Simulation summary

r2SCAN meta-GGA gives Ba4BrI4P (C2/m, monoclinic) ((100) biaxial strain, ε = +0.8%) a cell length a of 21.45 Å, a b lattice parameter of 4.882 Å, a unit-cell parameter c of 9.348 Å, a density of 4.112 g/cm3, an average nearest-neighbor distance ⟨dNN⟩ of 3.358 Å and a shortest I–neighbor distance in the first coordination shell of 3.414 Å. DFT (PBEsol) gives BaGeSr (F-43m, cubic) (remark: doubtful: the gap is so narrow that the bands may be crossed or inverted) a calculated min. direct gap of 0.068 eV.